Calculated properties

| Compound | Symmetry | Theory | Net moment [μB/atom] |
|---|---|---|---|
| Pd3Te2 | Cmcm, #63 | r2SCAN+rVV10 | 0.0 |